Calculated properties

| compound | system | functional | remark | result |
|---|---|---|---|---|
| S substitutionals on Si sites at the (113) TB in C54 TiSi2 | 1.4 solutes/nm², a < b < c setting | LAK + Landauer transport | the same calculation in r2SCAN missed its lab check on pure metals' clean boundaries; may not be converged | change in specific resistance relative to the clean grain boundary 0.38 fΩ m²; RA 2.04 fΩ m²; average reflection probability R 55.3 %; Landauer G/A 0.2707 ×10¹⁵ S/m² |
| Mo_Ni substitution at the Σ3 (112)[1-10] STGB in CsCl-type NiAl | boundary loaded with 2.49 solute atoms per nm² | LAK + Landauer transport | the same calculation in r2SCAN missed its lab check on pure metals' clean boundaries; may not be converged | change in specific resistance relative to the clean grain boundary 0.453 fΩ m²; RA 0.759 fΩ m²; average reflection probability R 44.3 %; Landauer G/A 0.5831 ×10¹⁵ S/m² |
| O-decorated hcp Ru (10 -9 -1 7)/(5 -11 6 7) 22° asymmetric GB | lowest arrangement found, 3.37 solute atoms per nm² | r2SCAN + Landauer transport | this method missed its lab check on pure metals' clean boundaries; a lower structure may exist | change in specific resistance relative to the clean grain boundary 0.136 fΩ m²; RA 0.798 fΩ m²; mean reflection coefficient for electrons arriving from the (10 -9 -1 7) grain 55.4 %; mean reflection coefficient for electrons arriving from the (5 -11 6 7) grain 56.4 %; Landauer G/A 0.7006 ×10¹⁵ S/m² |
| F at the Σ5 (210)[001] symmetric tilt boundary in body-centred cubic Mo | substitutional (Mo replaced), solute loading 1.13 atoms per nm² | PBEsol + Landauer transport | the same calculation in r2SCAN missed its lab check on pure metals' clean boundaries; may not be converged | change in specific resistance relative to the clean grain boundary -0.081 fΩ m²; RA 0.827 fΩ m²; average reflection probability R 50.9 %; Landauer G/A 0.6151 ×10¹⁵ S/m² |